Calculated properties

Crystal	Case	Functional	Mean Z*⊥(N), perpendicular to c [e]	Average Born effective charge of N along the c axis [e]
(Zn, Hf)-codoped w-GaN with Zn on 8.33% and Hf on 8.33% of cation sites	(0001) growth plane, +2% biaxial strain, disorder represented by a single quasi-random Ga40Zn4Hf4N48 supercell	r²SCAN+rVV10	-2.70	-2.88